Simulation summary

r2SCAN gives an O atom (bonded to 1 In and 2 Zn; 3.32 Å from the defect) at interstitial H (charge +1; as a hydroxyl; nearest metals Zn at 2.5 Å, Zn at 2.6 Å, Zn at 2.6 Å, In at 2.7 Å and In at 3.2 Å) in InGaZnO$_{4}$ (amorphous, low density, 5.24 g/cm³) (remark: not checked against measurements; a learned potential made the glass; includes a lasting rearrangement of the glass; without the cell's charged background, about 0.2 eV higher per unit of positive charge; with the core hole its sign may differ) an initial-state O 1s binding-energy shift (relative to its element's mean in the defect-free film) of -0.39 eV and an initial-state O 1s binding-energy shift (relative to the same atom without the defect) of 0.18 eV.